{"formula": "orthorhombic Cs6KBi3F20", "sg": "Fmm2", "xc": "HSE06", "calculated smallest valence-to-conduction band separation at the same k-point [eV]": 2.13, "calculated E_g^SOC [eV]": 1.96}
{"formula": "orthorhombic Co3B", "sg": "Pnma", "xc": "r2SCAN", "remark": "another defect is cheaper", "ΔE for the lowest-energy site swap of two unlike atoms [eV]": 2.30}
{"formula": "Tm2Rh3Ge", "sg": "R-3m", "case": "(21-31) surface", "xc": "r2SCAN", "electron work function [eV]": 3.49}
{"formula": "triclinic Mg15InSn15BP32", "sg": "P1", "xc": "r2SCANh", "mass density [g/cm^3]": 3.48, "formation energy with respect to competing phases [meV atom⁻¹]": 37}
{"formula": "tetragonal ordered RhIn0.5Ga0.5(102) surface", "sg": "P4/mmm", "xc": "r2SCAN", "remark": "on (102), next to Rh", "r2SCAN E_act for H2_ads dissociation [eV]": 0.04, "E_TS for H2 dissociation in r2SCAN [eV]": -0.51, "r²SCAN co-adsorption energy of adjacent H2 fragments [eV]": -0.91}
{"formula": "tetragonal CaMnPt6Al2", "sg": "I4/mmm", "xc": "r2SCAN", "bulk modulus B_0 [GPa]": 158}
{"formula": "KCa2Ta3O10", "sg": "P21/m", "xc": "r2SCAN", "mass density [g/cm^3]": 6.13, "formation energy with respect to competing phases [meV atom⁻¹]": 20, "cohesive energy [eV per atom]": 6.76}
{"formula": "monoclinic Mg11RuW12O48", "sg": "P2", "case": "spin polarization neglected", "xc": "r2SCANh", "calculated energy band gap [eV]": 1.80}
{"formula": "monoclinic Sr5H2Si2O8", "sg": "P21/c", "xc": "HSE06", "ΔE_f [eV per atom]": -2.65}
{"formula": "orthorhombic BeGeP2(010) surface", "sg": "Pna21", "xc": "r2SCAN", "specific surface energy [J m⁻²]": 0.97}
{"formula": "orthorhombic LiSbO3", "sg": "Pnna", "xc": "r2SCAN+rVV10", "bulk modulus B_0 [GPa]": 119}
{"formula": "tetragonal MnTi3N4", "sg": "P4/mmm", "xc": "r2SCAN", "ΔE_f [eV per atom]": -1.60}
{"formula": "trigonal CsCu3Co4Ge2O12", "sg": "P321", "case": "spin polarization neglected", "xc": "r2SCAN+U", "cell volume per atom [Å^3/atom]": 12.2}
{"formula": "ScTiN2", "sg": "Fd-3m", "xc": "r2SCAN", "ΔE_f [eV per atom]": -2.07}
{"formula": "Zn3Sn2O7", "sg": "Cmc21", "xc": "HSE06", "calculated energy band gap [eV]": 2.99}
{"formula": "brucite Mg(OH)2", "sg": "P-3m1", "xc": "HSE06", "calculated energy band gap [eV]": 6.33}
{"formula": "Ag3TaS4", "sg": "P-43m", "xc": "r2SCAN", "mass density [g/cm^3]": 4.67, "formation energy with respect to competing phases [meV atom⁻¹]": -20, "cohesive energy [eV per atom]": 4.12}
{"formula": "trigonal CsAlWSi2N5", "sg": "P3m1", "xc": "r2SCAN+rVV10", "elastic shear modulus [GPa]": 20, "Young's modulus [GPa]": 50}
{"formula": "monoclinic TaS2Cl2", "sg": "C2/m", "case": "hydrogen interstitial defect (H_i)", "xc": "the study of a defect in HSE06 (with r2SCAN+rVV10's lattice and size correction)", "HSE06 donor charge transition level below the conduction band minimum [eV]": 2.19, "defect acceptor ionization energy E_A − E_V calculated with HSE06 [eV]": 0.92, "deepest defect level from the nearest band edge (HSE06) [eV]": 0.92, "formation energy of interstitial H⁺ at the valence band maximum (HSE06, relative to H2 gas) [eV]": 1.57}
{"formula": "tetragonal V2O5", "sg": "P4/n", "xc": "r2SCAN", "ΔE_f [eV per atom]": -2.48, "lab value": "V2O5 (Pmmn): formation enthalpy = -1556 kJ/mol (298 K)"}
{"formula": "tetragonal SrTa18Mo16As4", "sg": "P4/mmm", "case": "spin polarization neglected", "xc": "r2SCAN+rVV10", "ΔE_f [eV per atom]": -0.30}
{"formula": "monoclinic Pd3PtAs8", "sg": "P21", "xc": "r2SCAN+rVV10", "mass density [g/cm^3]": 8.42, "formation energy with respect to competing phases [meV atom⁻¹]": 16, "cohesive energy [eV per atom]": 4.07, "N(E_F) [per eV per atom]": 0.05}
{"formula": "Na2Ra3HgAs2S2", "sg": "P-3m1", "xc": "r2SCAN", "mass density [g/cm^3]": 5.62, "formation energy with respect to competing phases [meV atom⁻¹]": 11, "cohesive energy [eV per atom]": 3.18}
{"formula": "monoclinic SrLaO2(O2)", "sg": "Cm", "case": "(201)-oriented surface", "xc": "r2SCAN", "specific surface energy [J m⁻²]": 0.62}
{"formula": "Ba2CuScO3Te", "sg": "P4/nmm", "case": "(001) surface", "xc": "r2SCAN+D3", "semi-local DFT ionization potential (IP) [eV]": 1.97, "electron affinity E_ea calculated with a semilocal XC functional [eV]": 0.51}
{"formula": "tetragonal La2YAlBr3(100) surface", "sg": "P4/mmm", "xc": "r2SCAN", "r2SCAN energy change on adsorption of H2 without dissociation [eV]": -0.32}
{"formula": "LiNbPd16Zn8Al6", "sg": "Fm-3m", "xc": "r2SCAN", "bulk modulus B_0 [GPa]": 160}
{"formula": "Ni3Ga2Al", "sg": "P-3m1", "case": "(11-20) surface", "xc": "RPA, on RPBE's structures", "CO adsorption energy (RPA) [eV]": -0.72}
{"formula": "tetragonal IrMo2O6", "sg": "P42/mnm", "xc": "r2SCAN", "ΔE_f [eV per atom]": -1.71}
{"formula": "trigonal NiPa2O6", "sg": "P321", "case": "neutral oxygen vacancy (V_O), in the oxygen-rich limit", "xc": "r2SCAN+U", "formation energy E_f [eV]": 5.77}
{"formula": "triclinic Ag5V2O8", "sg": "P1", "xc": "r2SCAN", "mass density [g/cm^3]": 5.68, "formation energy with respect to competing phases [meV atom⁻¹]": 35, "cohesive energy [eV per atom]": 4.38}
{"formula": "trigonal BaMg3GeBiI", "sg": "P-3m1", "xc": "r2SCAN+rVV10", "ΔE_vac across an isolated layer [eV]": 0.00}